| Crystal | Space group | Theory | Result |
|---|---|---|---|
| rhombohedral Ca$_3$Cu$_8$Ag | R3m | r2SCAN | density of states at the Fermi level 0.52 per eV per atom |
| trigonal CaIrAsO$_6$ | P$\bar{3}$1c | r2SCAN | mean atomic volume 12.2 Å^3/atom |
| orthorhombic Tl$_2$CdBr$_2$Cl$_2$ | Ama2 | r2SCAN shifted to the HSE06 gap with spin–orbit coupling | photon energy hν at the 1 per micron onset of direct absorption 3.72 eV; computed absorption onset relative to the band gap 0.42 eV; photon energy hν at the 10 per micron onset of direct absorption 4.17 eV; direct absorption coefficient at 589 nm 0.00 per μm; ideal solar cell efficiency η (thickness L = 0.5 μm, direct absorption) 0.9 % |
| monoclinic Mo$_2$As$_3$P | Cm | r2SCAN | R(450 nm) 49 %; R(550 nm) 46 %; R(633 nm) 46 %; R(650 nm) 47 % |
| BaPd3Si2 | C2/m | r2SCAN | mean atomic volume 19.1 Å^3/atom |
| tetragonal Y$_4$RuRh | I4$_1$/amd | r2SCAN | V$_{zz}$(Ru) -0.31 ×10²¹ V/m²; Ru-site field-gradient asymmetry parameter 0.00; modulus of the ruthenium nuclear quadrupole coupling e²Qq/h 3.41 MHz; position of the highest-frequency peak in the ruthenium NQR spectrum 1.02 MHz; V$_{zz}$(Rh) 0.33 ×10²¹ V/m²; Rh-site field-gradient asymmetry parameter 0.00 |
| V6GeP | Pm-3 | r2SCAN | B$_0$ 210 GPa |
| Ba4Fe3S6F4 | Pnma | r2SCAN | net magnetization 0.00 μB/atom |
| orthorhombic Sc$_5$Ga | Cmmm | r2SCAN | ρλ product along the least favorable axis 62.8 ×10⁻¹⁶ Ω m² |
| monoclinic ZnIrCl$_6$ | C2 | r2SCAN+rVV10 | enthalpy of formation -0.96 eV atom⁻¹ |
| monoclinic Rb$_2$CdPaSe$_4$ | P2/m | r2SCAN+rVV10 | m$_e$* (16° from [101]) 16 m_0 |
| orthorhombic Ba$_7$SbSe$_5$ | Cmcm | r2SCAN+rVV10 | K/G 1.84; longitudinal speed of sound 3.46 km/s; shear wave velocity 1.94 km/s; average sound velocity 2.16 km/s; Debye temperature 190 K; κ$_{ph}$,min 0.36 W/(m·K) |
| tetragonal LaCo$_2$B$_2$N | I4/mmm | r2SCAN | average Bader volume of La 17.6 Å³; average Bader volume of Co 11.8 Å³; average Bader volume of B 6.6 Å³; average Bader volume of N 11.8 Å³ |
| orthorhombic KZnPuS$_3$ | Cmcm | r2SCAN+rVV10 | computed lowest direct bandgap 0.65 eV; computed band-gap energy (incl. SOC) 0.46 eV |
| monoclinic TlBS$_3$ | Cc | r2SCAN | density of states effective mass for electrons 0.85 m_0; effective density of states for electrons at T = 300 K 2e+19 cm⁻³; gap to the next-higher conduction band 0.72 eV; m$_h$* 1.6 m_0; density of states effective mass of holes 2.0 m_0; effective density of states in the valence band at 300 K 7.1e+19 cm⁻³ |
| Pr2Co6Al19 | C2/m | r2SCAN | density of states at the Fermi level 0.26 per eV per atom |